| formula | space group | theory | shortest Mg–As distance [angstrom] | shortest Mg–P distance [angstrom] | shortest Rb–As distance [angstrom] |
|---|---|---|---|---|---|
| tetragonal RbMg4As2P | P4/mmm | r²SCAN+rVV10 | 2.59 | 2.73 | 3.80 |